Simulation summary

Within r2SCAN, monoclinic Nb3Ta6Te2S3 [P21/m, monoclinic] is found to have a mean net atomic charge of Ta from Bader analysis of 0.41 e, a mean net atomic charge of Nb from Bader analysis of 0.96 e, a mean net atomic charge of Te from Bader analysis of -0.69 e and a mean net atomic charge of S from Bader analysis of -1.32 e.
Within r2SCAN, monoclinic Sn4Ga2Sr3 [C2/m, monoclinic] is found to have a mean net atomic charge of Sr from Bader analysis of 1.36 e, a mean net atomic charge of Ga from Bader analysis of -0.26 e and a mean net atomic charge of Sn from Bader analysis of -0.89 e.